Relaxed structures from a DFT study of Co on Ta's site in Ta2O5 (C2/c)

They can include metastable forms and reference structures, such as a clean host or a free molecule. Learned potentials proposed many of the starting structures, and made any amorphous part.

A periodic cell (CoO50Ta19, charge -2, net moment 4 μB), relaxed in DD-RSH-CAM with forces of up to 0.22 eV/Å left:
70
Lattice="6.4114 -7.3006 0.0282 -7.7548 -2.4335 5.341 -5.068 -7.3006 -5.3974" pbc="T T T"
Ta -0.663 -13.454 -4.139
O -5.4 -6.774 -4.04
Ta -3.625 -11.003 -3.936
Co -3.586 -6.031 -3.924
O -1.776 -14.947 -3.362
O -1.799 -10.069 -3.38
O 2.123 -11.9 -2.777
O -4.281 -9.493 -2.801
O -0.793 -12.424 -2.598
O -7.195 -9.989 -2.62
O -0.8 -7.554 -2.595
O -3.291 -11.852 -2.034
O 3.133 -9.393 -2.004
O -3.28 -6.959 -2.032
Ta -1.46 -10.99 -1.474
Ta -7.847 -8.506 -1.478
Ta -1.491 -6.073 -1.49
O -6.086 -12.728 -1.367
O 0.312 -10.292 -1.352
O -6.07 -7.851 -1.37
O 0.322 -5.439 -1.352
Ta 2.103 -10.955 -1.283
Ta -4.268 -8.477 -1.298
Ta -4.332 -13.469 -1.196
Ta 2.098 -6.06 -1.214
O -2.414 -14.265 -0.677
O -8.846 -11.862 -0.725
O -2.463 -9.397 -0.696
O -2.466 -4.529 -0.686
O 3.963 -6.968 -0.647
O -4.902 -14.879 -0.127
O -4.937 -9.958 -0.115
O 1.481 -7.565 -0.097
O -4.946 -5.104 -0.11
O 1.456 -2.7 -0.082
O -7.884 -14.36 0.063
O -1.468 -11.902 0.1
O -7.853 -9.478 0.059
O -1.48 -7.037 0.077
O -1.48 -2.18 0.082
O -10.308 -10.126 0.575
O -3.954 -12.488 0.667
O -3.957 -7.613 0.657
O 2.41 -5.194 0.655
O -3.952 -2.756 0.682
Ta -8.591 -10.942 1.191
Ta -2.127 -8.52 1.209
Ta -8.541 -6.097 1.219
Ta -2.139 -3.656 1.232
O -6.757 -11.595 1.285
O -0.339 -9.166 1.334
O -6.745 -6.732 1.321
O -0.355 -4.311 1.331
Ta -4.995 -10.945 1.408
Ta -4.975 -6.064 1.437
Ta 1.453 -8.524 1.462
O -3.124 -10.047 2.001
O -9.482 -7.593 1.996
O -3.117 -5.196 1.998
O -5.61 -9.488 2.58
O 0.804 -7.058 2.591
O -5.588 -4.625 2.602
O -8.536 -5.091 2.749
O -2.138 -7.547 2.759
O -4.627 -6.985 3.337
O -4.622 -2.108 3.344
Ta -2.805 -10.938 3.909
Ta -2.792 -6.083 3.926
O -1.017 -10.28 4.019
Ta -5.659 -3.614 4.172

A periodic cell (CoO50Ta19, charge -3, net moment 3 μB), relaxed in DD-RSH-CAM with forces of up to 0.24 eV/Å left:
70
Lattice="6.4114 -7.3006 0.0282 -7.7548 -2.4335 5.341 -5.068 -7.3006 -5.3974" pbc="T T T"
Ta -0.679 -13.455 -4.145
O -5.479 -6.842 -4.055
Ta -3.634 -11.005 -3.921
Co -3.583 -6.114 -3.876
O -1.785 -14.952 -3.357
O -1.784 -10.061 -3.393
O 2.116 -11.85 -2.771
O -4.281 -9.47 -2.811
O -0.779 -12.428 -2.587
O -7.189 -9.985 -2.615
O -0.797 -7.554 -2.596
O -3.262 -11.798 -2.073
O 3.141 -9.378 -2.004
O -3.258 -6.989 -1.923
Ta -1.467 -11.001 -1.485
Ta -7.851 -8.504 -1.477
Ta -1.5 -6.073 -1.481
O -6.102 -12.685 -1.387
O 0.304 -10.273 -1.354
O -6.074 -7.849 -1.357
Ta 2.089 -10.941 -1.283
Ta -4.276 -8.49 -1.284
O 0.322 -5.442 -1.339
Ta -4.375 -13.513 -1.173
Ta 2.091 -6.06 -1.217
O -2.421 -14.266 -0.673
O -8.833 -11.865 -0.742
O -2.463 -9.397 -0.683
O 3.953 -6.965 -0.661
O -2.462 -4.525 -0.678
O -4.965 -14.88 -0.239
O -4.933 -9.969 -0.107
O 1.485 -7.575 -0.11
O -4.945 -5.103 -0.11
O 1.461 -2.695 -0.087
O -7.889 -14.356 0.06
O -1.468 -11.899 0.097
O -7.838 -9.477 0.059
O -1.456 -7.032 0.1
O -1.476 -2.177 0.079
O -10.263 -10.17 0.549
O 2.389 -5.185 0.638
O -3.956 -12.497 0.658
O -3.957 -7.621 0.678
O -3.941 -2.747 0.704
Ta -8.58 -10.949 1.192
Ta -2.115 -8.518 1.204
Ta -8.543 -6.101 1.22
Ta -2.15 -3.644 1.231
O -6.741 -11.604 1.281
O -0.337 -9.175 1.343
O -6.744 -6.729 1.319
O -0.359 -4.297 1.325
Ta -4.99 -10.952 1.418
Ta -4.976 -6.064 1.437
Ta 1.445 -8.5 1.474
O -3.121 -10.047 2.002
O -9.434 -7.575 2.033
O -3.117 -5.198 1.99
O 0.814 -7.027 2.548
O -5.614 -9.486 2.571
O -5.58 -4.627 2.597
O -8.534 -5.08 2.744
O -2.139 -7.552 2.76
O -4.63 -6.985 3.334
O -4.617 -2.103 3.344
Ta -2.798 -10.931 3.908
Ta -2.778 -6.08 3.922
O -1.012 -10.281 4.009
Ta -5.656 -3.625 4.179

A periodic cell (CoO50Ta19, charge -4, net moment 2 μB), relaxed in DD-RSH-CAM with forces of up to 0.18 eV/Å left:
70
Lattice="6.4114 -7.3006 0.0282 -7.7548 -2.4335 5.341 -5.068 -7.3006 -5.3974" pbc="T T T"
Ta -0.672 -13.45 -4.15
O -5.476 -6.852 -4.055
Ta -3.63 -11 -3.92
Co -3.583 -6.118 -3.869
O -1.778 -14.943 -3.358
O -1.778 -10.064 -3.391
O 2.111 -11.853 -2.773
O -4.279 -9.469 -2.81
O -0.778 -12.429 -2.586
O -7.183 -9.973 -2.624
O -0.803 -7.555 -2.599
O -3.264 -11.798 -2.073
O 3.14 -9.388 -2.002
O -3.265 -6.999 -1.918
Ta -1.47 -10.999 -1.485
Ta -7.846 -8.5 -1.483
Ta -1.511 -6.069 -1.493
O -6.097 -12.681 -1.388
O 0.304 -10.276 -1.353
O -6.075 -7.839 -1.356
Ta 2.089 -10.949 -1.278
Ta -4.278 -8.496 -1.27
O 0.32 -5.458 -1.329
Ta -4.377 -13.52 -1.165
Ta 2.09 -6.063 -1.204
O -2.424 -14.268 -0.675
O -8.832 -11.863 -0.739
O -2.463 -9.413 -0.684
O 3.967 -6.962 -0.657
O -2.47 -4.523 -0.672
O -4.979 -14.89 -0.241
O -4.938 -9.974 -0.109
O 1.495 -7.575 -0.105
O -4.95 -5.104 -0.108
O 1.462 -2.694 -0.089
O -7.885 -14.35 0.064
O -1.467 -11.905 0.094
O -7.83 -9.475 0.058
O -1.471 -7.032 0.1
O -1.482 -2.181 0.067
O -10.266 -10.163 0.554
O 2.398 -5.182 0.646
O -3.957 -12.498 0.651
O -3.972 -7.623 0.679
O -3.946 -2.752 0.701
Ta -8.579 -10.943 1.186
Ta -2.111 -8.509 1.192
Ta -8.542 -6.1 1.22
Ta -2.147 -3.635 1.214
O -6.746 -11.603 1.29
O -0.333 -9.173 1.329
O -6.748 -6.726 1.322
O -0.355 -4.294 1.323
Ta -4.987 -10.947 1.434
Ta -4.967 -6.067 1.446
Ta 1.447 -8.509 1.48
O -3.15 -10.054 2.003
O -9.442 -7.576 2.02
O -3.118 -5.188 1.992
O -5.622 -9.491 2.571
O 0.811 -7.023 2.552
O -5.589 -4.627 2.596
O -8.525 -5.077 2.741
O -2.13 -7.548 2.767
O -4.613 -6.981 3.33
O -4.598 -2.095 3.35
Ta -2.798 -10.915 3.892
Ta -2.778 -6.088 3.911
O -1.002 -10.285 4.015
Ta -5.649 -3.624 4.175

A periodic cell (CoO50Ta19, charge -2), relaxed in DD-RSH-CAM with forces of up to 0.14 eV/Å left:
70
Lattice="6.4114 -7.3006 0.0282 -7.7548 -2.4335 5.341 -5.068 -7.3006 -5.3974" pbc="T T T"
Ta -0.589 -13.456 -4.144
O -5.295 -6.696 -4.04
Ta -3.629 -11.019 -3.92
Co -3.513 -6.042 -3.809
O -1.744 -14.949 -3.379
O -1.799 -10.058 -3.375
O 2.184 -11.941 -2.794
O -4.289 -9.493 -2.795
O -0.778 -12.435 -2.61
O -7.196 -9.996 -2.625
O -0.789 -7.552 -2.586
O -3.283 -6.944 -2.063
O -3.275 -11.842 -2.049
O 3.121 -9.4 -2.016
Ta -1.486 -11.011 -1.485
Ta -7.847 -8.51 -1.489
Ta -1.478 -6.071 -1.485
O -6.101 -12.724 -1.366
O 0.315 -10.328 -1.384
O -6.069 -7.847 -1.385
O 0.327 -5.43 -1.362
Ta 2.098 -10.973 -1.302
Ta -4.27 -8.473 -1.303
Ta 2.107 -6.057 -1.2
Ta -4.374 -13.539 -1.13
O -2.423 -14.276 -0.677
O -8.863 -11.844 -0.714
O -2.464 -9.396 -0.697
O -2.458 -4.531 -0.693
O 3.983 -6.968 -0.643
O -4.928 -14.868 -0.056
O -4.943 -9.945 -0.115
O 1.482 -7.554 -0.093
O -4.948 -5.111 -0.116
O 1.463 -2.673 -0.057
O -7.891 -14.353 0.056
O -1.482 -11.921 0.1
O -7.851 -9.473 0.054
O -1.49 -7.037 0.066
O -1.477 -2.172 0.083
O -10.327 -10.06 0.598
O -3.961 -12.481 0.66
O -3.96 -7.604 0.655
O 2.416 -5.184 0.65
O -3.955 -2.763 0.654
Ta -8.606 -10.925 1.196
Ta -2.128 -8.525 1.212
Ta -8.552 -6.114 1.205
Ta -2.145 -3.65 1.22
O -6.769 -11.578 1.285
O -0.336 -9.154 1.324
O -6.759 -6.736 1.322
O -0.36 -4.311 1.317
Ta -5.009 -10.936 1.402
Ta -4.986 -6.057 1.442
Ta 1.458 -8.511 1.469
O -3.12 -10.054 1.994
O -9.54 -7.639 1.955
O -3.131 -5.19 1.997
O -5.594 -9.484 2.589
O 0.807 -7.083 2.613
O -5.601 -4.621 2.614
O -2.148 -7.539 2.752
O -8.561 -5.131 2.75
O -4.63 -6.978 3.336
O -4.612 -2.113 3.338
Ta -2.816 -10.952 3.896
Ta -2.799 -6.065 3.921
O -1.032 -10.29 3.998
Ta -5.673 -3.608 4.186

A periodic cell (CoO50Ta19, charge -2, net moment 4 μB), relaxed in DD-RSH-CAM with forces of up to 0.24 eV/Å left:
70
Lattice="6.4114 -7.3006 0.0282 -7.7548 -2.4335 5.341 -5.068 -7.3006 -5.3974" pbc="T T T"
Ta -0.654 -13.454 -4.14
O -5.4 -6.792 -4.031
Ta -3.631 -11.012 -3.926
Co -3.572 -6.05 -3.883
O -1.772 -14.945 -3.365
O -1.795 -10.061 -3.381
O 2.121 -11.897 -2.771
O -4.288 -9.486 -2.804
O -0.786 -12.427 -2.597
O -7.193 -9.99 -2.621
O -0.796 -7.547 -2.596
O -3.281 -11.834 -2.05
O -3.282 -6.954 -2.053
O 3.131 -9.388 -2.011
Ta -1.478 -10.998 -1.482
Ta -7.848 -8.513 -1.48
Ta -1.479 -6.063 -1.482
O -6.084 -12.729 -1.361
O 0.307 -10.288 -1.36
O -6.072 -7.848 -1.368
O 0.327 -5.429 -1.354
Ta 2.089 -10.944 -1.278
Ta -4.273 -8.479 -1.299
Ta -4.348 -13.507 -1.158
Ta 2.105 -6.062 -1.209
O -2.421 -14.27 -0.672
O -8.843 -11.861 -0.727
O -2.465 -9.395 -0.697
O -2.458 -4.53 -0.684
O 3.964 -6.968 -0.648
O -4.925 -14.914 -0.133
O -4.937 -9.955 -0.117
O 1.481 -7.561 -0.097
O -4.945 -5.1 -0.108
O 1.459 -2.688 -0.076
O -7.882 -14.364 0.061
O -1.478 -11.904 0.098
O -7.846 -9.478 0.059
O -1.478 -7.038 0.069
O -1.475 -2.176 0.083
O -10.3 -10.122 0.576
O -3.962 -12.494 0.655
O -3.955 -7.607 0.653
O 2.406 -5.19 0.651
O -3.951 -2.753 0.676
Ta -8.592 -10.941 1.196
Ta -2.128 -8.523 1.209
Ta -8.534 -6.101 1.218
Ta -2.144 -3.651 1.224
O -6.753 -11.594 1.285
O -0.337 -9.159 1.336
O -6.743 -6.734 1.32
O -0.357 -4.311 1.327
Ta -4.998 -10.94 1.408
Ta -4.969 -6.061 1.439
Ta 1.454 -8.51 1.472
O -3.119 -10.048 1.997
O -9.489 -7.595 1.99
O -3.116 -5.195 2
O -5.608 -9.484 2.577
O 0.812 -7.046 2.593
O -5.589 -4.626 2.603
O -8.542 -5.099 2.749
O -2.137 -7.545 2.754
O -4.623 -6.986 3.337
O -4.619 -2.105 3.341
Ta -2.806 -10.941 3.906
Ta -2.792 -6.08 3.925
O -1.019 -10.282 4.009
Ta -5.662 -3.624 4.175

A periodic cell (CoO50Ta19, charge -2, net moment 2 μB), relaxed in DD-RSH-CAM with forces of up to 0.16 eV/Å left:
70
Lattice="6.4114 -7.3006 0.0282 -7.7548 -2.4335 5.341 -5.068 -7.3006 -5.3974" pbc="T T T"
Ta -0.639 -13.453 -4.137
O -5.371 -6.748 -4.042
Ta -3.633 -11.02 -3.922
Co -3.545 -6.064 -3.843
O -1.767 -14.947 -3.366
O -1.8 -10.068 -3.378
O 2.139 -11.859 -2.784
O -4.289 -9.495 -2.799
O -0.785 -12.429 -2.597
O -7.191 -9.995 -2.62
O -0.797 -7.549 -2.595
O -3.293 -6.939 -2.096
O -3.287 -11.852 -2.041
O 3.132 -9.375 -2.007
Ta -1.481 -11.001 -1.481
Ta -7.851 -8.52 -1.481
Ta -1.472 -6.053 -1.496
O -6.087 -12.739 -1.354
O 0.298 -10.293 -1.359
O -6.072 -7.851 -1.38
O 0.329 -5.426 -1.354
Ta 2.089 -10.937 -1.287
Ta -4.278 -8.477 -1.305
Ta 2.108 -6.06 -1.21
Ta -4.356 -13.528 -1.135
O -2.425 -14.277 -0.668
O -8.846 -11.861 -0.726
O -2.47 -9.392 -0.704
O -2.462 -4.525 -0.69
O 3.968 -6.966 -0.649
O -4.928 -14.903 -0.073
O -4.939 -9.95 -0.118
O 1.479 -7.555 -0.092
O -4.947 -5.098 -0.116
O 1.462 -2.696 -0.07
O -7.892 -14.36 0.057
O -1.477 -11.907 0.103
O -7.844 -9.482 0.059
O -1.495 -7.038 0.052
O -1.474 -2.172 0.085
O -10.295 -10.124 0.575
O -3.957 -7.604 0.64
O -3.956 -12.487 0.663
O 2.412 -5.192 0.653
O -3.949 -2.75 0.683
Ta -8.592 -10.945 1.198
Ta -2.124 -8.522 1.202
Ta -8.534 -6.1 1.215
Ta -2.143 -3.65 1.223
O -6.753 -11.59 1.286
O -0.338 -9.156 1.326
O -6.745 -6.734 1.319
O -0.36 -4.315 1.322
Ta -4.998 -10.939 1.405
Ta -4.975 -6.057 1.432
Ta 1.454 -8.509 1.472
O -3.12 -10.047 1.992
O -9.496 -7.603 1.983
O -3.121 -5.194 1.994
O -5.604 -9.481 2.58
O 0.803 -7.076 2.618
O -5.59 -4.627 2.603
O -2.142 -7.543 2.745
O -8.546 -5.108 2.753
O -4.624 -6.984 3.333
O -4.612 -2.115 3.343
Ta -2.806 -10.941 3.905
Ta -2.79 -6.079 3.922
O -1.018 -10.287 4.006
Ta -5.663 -3.624 4.181

A periodic cell (CoO50Ta19, net moment 4 μB), relaxed in DD-RSH-CAM with forces of up to 0.17 eV/Å left:
70
Lattice="6.4114 -7.3006 0.0282 -7.7548 -2.4335 5.341 -5.068 -7.3006 -5.3974" pbc="T T T"
Ta -0.646 -13.437 -4.126
Ta -3.607 -10.955 -3.993
O -5.359 -6.755 -4.042
Co -3.593 -6.097 -3.894
O -1.765 -14.927 -3.366
O -1.798 -10.055 -3.381
O 2.167 -11.941 -2.766
O -4.263 -9.479 -2.798
O -0.786 -12.405 -2.596
O -7.192 -9.986 -2.595
O -0.943 -7.539 -2.578
O -3.295 -11.819 -2.057
O 3.13 -9.408 -2.012
O -3.296 -6.979 -2.02
Ta -1.401 -10.945 -1.474
Ta -7.867 -8.513 -1.489
Ta -1.354 -5.999 -1.442
Ta -4.238 -13.307 -1.308
O -6.053 -12.76 -1.325
Ta 2.131 -10.993 -1.259
O 0.349 -10.28 -1.329
O -6.09 -7.848 -1.349
O 0.392 -5.382 -1.325
Ta -4.385 -8.676 -1.171
Ta 2.181 -6.075 -1.208
O -2.537 -14.299 -0.668
O -8.854 -11.847 -0.715
O -2.476 -9.409 -0.69
O -2.446 -4.529 -0.682
O 3.971 -6.959 -0.647
O -4.968 -14.922 -0.165
O -5.017 -10.09 -0.137
O 1.482 -7.547 -0.103
O -4.931 -5.134 -0.125
O 1.448 -2.673 -0.128
O -7.86 -14.364 0.058
O -1.509 -11.934 0.056
O -7.865 -9.461 0.074
O -1.477 -7.03 0.072
O -1.472 -2.172 0.078
O -10.344 -10.079 0.564
O -3.978 -7.646 0.634
O -3.994 -12.52 0.667
O 2.446 -5.169 0.665
O -3.942 -2.756 0.675
Ta -8.618 -10.919 1.174
Ta -2.121 -8.516 1.214
Ta -8.562 -6.106 1.217
Ta -2.127 -3.647 1.244
O -0.332 -9.161 1.32
O -6.758 -6.727 1.306
O -0.339 -4.29 1.339
O -6.794 -11.587 1.355
Ta 1.457 -8.522 1.436
Ta -4.98 -6.077 1.437
Ta -5.02 -11.018 1.498
O -3.143 -10.049 1.993
O -9.509 -7.615 2.007
O -3.108 -5.19 1.998
O -5.617 -9.486 2.576
O 0.81 -7.041 2.59
O -5.589 -4.618 2.571
O -8.546 -5.102 2.744
O -2.138 -7.535 2.753
O -4.603 -6.976 3.33
O -4.618 -2.092 3.329
Ta -2.775 -10.936 3.903
Ta -2.78 -6.077 3.926
O -1.009 -10.261 3.991
Ta -5.654 -3.599 4.123

A periodic cell (CoO50Ta19, charge -1, net moment 1 μB), relaxed in DD-RSH-CAM with forces of up to 0.25 eV/Å left:
70
Lattice="6.4114 -7.3006 0.0282 -7.7548 -2.4335 5.341 -5.068 -7.3006 -5.3974" pbc="T T T"
Ta -0.614 -13.454 -4.13
Ta -3.618 -10.961 -3.984
O -5.322 -6.704 -4.022
Co -3.519 -6.074 -3.778
O -1.762 -14.943 -3.367
O -1.805 -10.063 -3.373
O 2.174 -11.932 -2.791
O -4.283 -9.494 -2.797
O -0.806 -12.416 -2.599
O -7.205 -10 -2.611
O -0.794 -7.558 -2.584
O -3.31 -11.838 -2.044
O 3.127 -9.401 -2.009
O -3.286 -6.956 -2.039
Ta -1.419 -10.956 -1.478
Ta -7.842 -8.521 -1.499
Ta -1.462 -6.083 -1.47
O 0.342 -10.295 -1.353
O -6.078 -7.843 -1.38
O 0.333 -5.425 -1.354
Ta -4.252 -13.336 -1.279
O -6.062 -12.8 -1.315
Ta 2.134 -10.979 -1.289
Ta -4.279 -8.485 -1.29
Ta 2.111 -6.058 -1.203
O -2.54 -14.317 -0.667
O -8.86 -11.849 -0.721
O -2.459 -9.405 -0.698
O -2.451 -4.531 -0.683
O 3.978 -6.968 -0.632
O -4.92 -14.961 -0.073
O -4.944 -9.964 -0.119
O 1.479 -7.545 -0.092
O -4.944 -5.111 -0.117
O 1.442 -2.671 -0.112
O -7.886 -14.358 0.068
O -1.508 -11.948 0.058
O -7.856 -9.47 0.055
O -1.485 -7.042 0.08
O -1.476 -2.175 0.091
O -10.329 -10.081 0.589
O -3.976 -12.496 0.655
O -3.965 -7.612 0.659
O 2.417 -5.17 0.659
O -3.951 -2.757 0.664
Ta -8.601 -10.923 1.189
Ta -2.136 -8.525 1.223
Ta -8.572 -6.114 1.218
Ta -2.129 -3.663 1.224
O -6.771 -11.582 1.289
O -0.334 -9.156 1.328
O -6.769 -6.727 1.305
O -0.345 -4.306 1.338
Ta -5.008 -10.943 1.411
Ta 1.46 -8.53 1.446
Ta -4.989 -6.059 1.437
O -3.123 -10.058 1.999
O -9.54 -7.65 1.975
O -3.117 -5.194 1.999
O -5.598 -9.485 2.591
O 0.803 -7.056 2.606
O -5.596 -4.612 2.596
O -8.565 -5.131 2.748
O -2.148 -7.549 2.764
O -4.619 -6.972 3.346
O -4.62 -2.099 3.324
Ta -2.816 -10.948 3.907
Ta -2.813 -6.084 3.926
O -1.03 -10.285 3.991
Ta -5.666 -3.586 4.151

A periodic cell (CoO50Ta19, charge -1, net moment 5 μB), relaxed in DD-RSH-CAM with forces of up to 0.16 eV/Å left:
70
Lattice="6.4114 -7.3006 0.0282 -7.7548 -2.4335 5.341 -5.068 -7.3006 -5.3974" pbc="T T T"
Ta -0.651 -13.452 -4.134
Ta -3.616 -10.954 -3.984
O -5.379 -6.767 -4.034
Co -3.557 -6.105 -3.817
O -1.774 -14.938 -3.359
O -1.8 -10.059 -3.377
O 2.166 -11.916 -2.791
O -4.279 -9.485 -2.804
O -0.802 -12.408 -2.601
O -7.205 -9.995 -2.605
O -0.8 -7.556 -2.588
O -3.301 -11.823 -2.05
O 3.134 -9.4 -2.003
O -3.279 -6.978 -1.981
Ta -1.408 -10.95 -1.472
Ta -7.842 -8.52 -1.496
Ta -1.466 -6.088 -1.463
O -6.082 -7.846 -1.365
O 0.329 -5.428 -1.351
Ta -4.247 -13.324 -1.302
O -6.061 -12.79 -1.322
Ta 2.139 -10.974 -1.277
O 0.348 -10.285 -1.339
Ta -4.28 -8.496 -1.28
Ta 2.106 -6.06 -1.21
O -2.545 -14.31 -0.671
O -8.856 -11.852 -0.723
O -2.455 -9.406 -0.691
O -2.453 -4.53 -0.676
O 3.968 -6.965 -0.636
O -4.914 -14.953 -0.162
O -4.942 -9.976 -0.115
O 1.481 -7.555 -0.1
O -4.939 -5.112 -0.116
O 1.443 -2.673 -0.118
O -7.876 -14.362 0.068
O -1.5 -11.941 0.057
O -7.865 -9.468 0.059
O -1.471 -7.04 0.096
O -1.475 -2.178 0.09
O -10.333 -10.094 0.586
O -3.976 -12.504 0.654
O -3.961 -7.623 0.671
O 2.413 -5.17 0.655
O -3.947 -2.755 0.671
Ta -8.589 -10.926 1.187
Ta -2.133 -8.526 1.228
Ta -8.569 -6.106 1.224
Ta -2.13 -3.663 1.232
O -6.768 -11.592 1.292
O -0.335 -9.165 1.334
O -6.764 -6.727 1.303
O -0.345 -4.299 1.344
Ta -5.004 -10.95 1.418
Ta 1.453 -8.528 1.447
Ta -4.987 -6.071 1.433
O -3.125 -10.058 2.003
O -9.517 -7.622 1.994
O -3.112 -5.196 2.002
O -5.606 -9.487 2.583
O 0.808 -7.031 2.575
O -5.591 -4.616 2.589
O -8.553 -5.109 2.748
O -2.142 -7.552 2.772
O -4.622 -6.974 3.343
O -4.63 -2.094 3.328
Ta -2.808 -10.939 3.914
Ta -2.807 -6.086 3.929
O -1.023 -10.276 3.998
Ta -5.661 -3.59 4.136

A periodic cell (CoO50Ta19, charge -1, net moment 3 μB), relaxed in DD-RSH-CAM with forces of up to 0.25 eV/Å left:
70
Lattice="6.4114 -7.3006 0.0282 -7.7548 -2.4335 5.341 -5.068 -7.3006 -5.3974" pbc="T T T"
Ta -0.664 -13.448 -4.132
Ta -3.616 -10.956 -3.982
O -5.396 -6.759 -4.029
Co -3.56 -6.151 -3.793
O -1.775 -14.942 -3.358
O -1.804 -10.054 -3.381
O 2.174 -11.952 -2.792
O -4.283 -9.487 -2.8
O -0.806 -12.407 -2.6
O -7.208 -9.994 -2.609
O -0.794 -7.561 -2.58
O -3.298 -11.82 -2.049
O 3.131 -9.41 -2.014
O -3.273 -6.984 -1.991
Ta -1.413 -10.952 -1.471
Ta -7.838 -8.519 -1.5
Ta -1.448 -6.085 -1.463
O 0.353 -10.295 -1.352
O -6.081 -7.849 -1.358
Ta -4.246 -13.338 -1.308
O -6.06 -12.794 -1.316
Ta 2.139 -10.985 -1.287
Ta -4.275 -8.504 -1.276
O 0.338 -5.427 -1.337
Ta 2.115 -6.066 -1.21
O -2.543 -14.307 -0.678
O -8.86 -11.841 -0.715
O -2.457 -9.399 -0.689
O -2.452 -4.533 -0.678
O 3.964 -6.963 -0.641
O -4.911 -14.96 -0.194
O -4.941 -9.98 -0.117
O 1.483 -7.565 -0.106
O -4.936 -5.113 -0.114
O 1.448 -2.662 -0.108
O -7.886 -14.355 0.068
O -1.492 -11.933 0.058
O -7.872 -9.47 0.058
O -1.475 -7.038 0.099
O -1.478 -2.176 0.084
O -10.341 -10.067 0.603
O -3.972 -12.506 0.657
O -3.963 -7.62 0.675
O 2.409 -5.17 0.655
O -3.948 -2.76 0.665
Ta -8.582 -10.928 1.189
Ta -2.136 -8.516 1.23
Ta -8.578 -6.104 1.224
Ta -2.136 -3.664 1.225
O -6.768 -11.588 1.296
O -0.337 -9.162 1.335
O -6.763 -6.72 1.302
O -0.347 -4.293 1.341
Ta -4.998 -10.952 1.418
Ta 1.451 -8.533 1.442
Ta -4.991 -6.071 1.438
O -3.131 -10.054 2.001
O -9.484 -7.618 2.008
O -3.113 -5.19 2.008
O -5.605 -9.485 2.58
O 0.809 -7.017 2.554
O -5.596 -4.611 2.596
O -8.543 -5.098 2.744
O -2.145 -7.548 2.777
O -4.624 -6.97 3.343
O -4.637 -2.092 3.325
Ta -2.807 -10.94 3.91
Ta -2.806 -6.081 3.931
O -1.027 -10.271 4.003
Ta -5.663 -3.584 4.138

A periodic cell (CoO50Ta19, charge +3, net moment 3 μB), relaxed in DD-RSH-CAM with forces of up to 0.25 eV/Å left:
70
Lattice="6.4114 -7.3006 0.0282 -7.7548 -2.4335 5.341 -5.068 -7.3006 -5.3974" pbc="T T T"
O 1.319 -13.875 -4.561
Ta -1.153 -13.219 -4.191
Ta -3.679 -10.712 -3.937
Co -3.25 -6.207 -3.593
O -1.786 -10.038 -3.385
O -1.784 -14.889 -3.318
O -4.289 -9.284 -2.875
O 2.117 -11.903 -2.804
O -0.768 -12.393 -2.612
O -7.215 -9.965 -2.578
O -0.808 -7.568 -2.58
O -3.284 -11.72 -2.1
O 3.155 -9.467 -2.022
O -3.246 -6.972 -1.811
Ta -7.848 -8.509 -1.491
Ta -1.371 -10.888 -1.433
Ta -1.409 -6.092 -1.362
Ta 2.11 -6.104 -1.353
Ta -4.142 -13.168 -1.336
O -6.014 -12.879 -1.254
O 0.396 -10.252 -1.291
O -6.081 -7.847 -1.319
O 0.368 -5.421 -1.314
Ta -4.286 -8.475 -1.179
Ta 2.165 -10.866 -1.071
O -8.852 -11.835 -0.752
O -2.631 -14.32 -0.656
O -2.43 -9.41 -0.679
O 3.97 -6.951 -0.637
O -2.413 -4.52 -0.619
O -4.904 -10.065 -0.17
O -4.893 -5.169 -0.196
O 1.518 -7.52 -0.082
O 1.476 -2.595 -0.148
O -5.863 -15.579 0.043
O -1.523 -11.956 0.017
O -7.966 -14.329 0.087
O -7.999 -9.468 0.09
O -1.457 -2.16 0.122
O -1.412 -7.053 0.194
O -4.009 -12.626 0.64
O -10.303 -10.076 0.565
O -3.942 -7.684 0.693
O 2.33 -5.14 0.715
O -3.954 -2.745 0.674
Ta -8.42 -10.994 1.232
Ta -8.507 -6.134 1.241
O -6.693 -11.674 1.317
Ta -2.089 -8.544 1.263
O -6.717 -6.765 1.273
Ta -2.076 -3.658 1.26
Ta -4.908 -10.998 1.4
O -0.315 -9.219 1.35
Ta -4.944 -6.119 1.381
O -0.312 -4.27 1.423
Ta 1.406 -8.461 1.474
O -3.148 -10.092 2.001
O -3.095 -5.203 2.018
O -9.409 -7.586 2.091
O -5.611 -4.606 2.423
O -5.659 -9.529 2.489
O 0.784 -7.039 2.647
O -8.518 -5.088 2.729
O -2.142 -7.603 2.828
O -4.638 -6.979 3.315
O -4.637 -2.09 3.321
Ta -2.757 -10.954 3.916
Ta -2.768 -6.081 3.903
O -0.977 -10.32 3.972
Ta -5.579 -3.673 3.954
